DFT results

Q: What does DFT-HSE06 give for Cs2NaLiZn2Se4 (C222, No. 21)?
A: The calculated energy band gap is 2.68 eV.

Task: estimate the optB88-vdW result for ScTaAl4 (F-43m, No. 216).
Answer: density of states within about 0.2 eV of the Fermi energy 0.278 states/eV per atom

Q: What does DFT-HSE06 give for Mg5CdTe2SSe3 (Pmm2, No. 25)?
A: The cell volume per atom is 22.3 Å³ per atom.

Q: What does PET-MAD-S 1.6 (machine-learned potential) give for BaMgAsCl (P4/nmm)?
A: The enthalpy of formation is -1.78 eV atom⁻¹.

Task: estimate the rev-vdW-DF2 result for K3MgCdBiO6 (C2, No. 5).
Answer: calculated direct band gap 1.594 eV

Task: estimate the DFT-r2SCAN result for Zr6PtSb2 (P-62m, No. 189) (+1.2% isotropic strain within the (11-20) plane).
Answer: density of states within about 0.2 eV of the Fermi energy 0.655 states/eV per atom, strain energy per atom 4.061 meV per atom and mean in-plane stress σ∥ (positive = tensile) 2.391 GPa

Q: What does DFT-r2SCAN give for MgCdSi2SbP3 (P1)?
A: The static dielectric constant κ is 12.2.

Q: What does DFT-HSE06 give for CsNaMoCl6 (P312, No. 149) (-2.4% isotropic strain within the (0001) plane)?
A: The calculated energy band gap is 1.51 eV.

Task: estimate the HISS result for CaCo2SiPb (I4mm).
Answer: cell volume per atom 17.6 Å³ per atom

Q: What does BEEF-vdW give for ZnIn3PTeSe3 (P1, No. 1)?
A: The calculated energy band gap is 0.70 eV.

Q: What does GAM give for Ba2LaNbO6 (R-3, No. 148) (+1.6% isotropic strain within the (0001) plane)?
A: The direction-averaged optical dielectric constant is 4.820, the polarization-averaged long-wavelength refractive index is 2.195 and the double refraction (ne − no) is -0.028.

Q: What does DFT-r2SCAN give for SrAuZn2Sn (I4mm, No. 107) (remark: without LO-TO splitting)?
A: The ω_max(Γ) is 167 cm-1.